DFT results

| Crystal | Symmetry | System | Method | Remark | Change in the work of rigid separation from the pure host value, per carbon atom [eV] | Rigid-block cohesive strength estimated at the separation of maximum traction in r2SCAN [GPa] | Relative change in maximum cleavage stress with respect to the pristine crystal, estimated at the separation where the r²SCAN traction peaks [%] |
|---|---|---|---|---|---|---|---|
| tetragonal moly disilicide | I4/mmm, #139 | decohesion at a (001) layer of carbon atoms substituting for silicon, C11b structure, C sheet of 2.44 nm⁻² or 1 per 4 primitive surface cells, uncharged cell, fracture plane between atomic layers spaced 1.33 Å, Si outermost on each face | PBEsol on rescaled r2SCAN geometries | not checked against measurements | -1.80 | 32.3 | -10.0 |